Within HSE06 hybrid DFT, LaBiIn2O6 (Pmn2_1) (ε_biax = +0.5% in the (010) plane) is found to have a theoretical smallest valence-to-conduction band gap at the same k-point of 4.073 eV and a median optical transition energy E_med of 7.867 eV.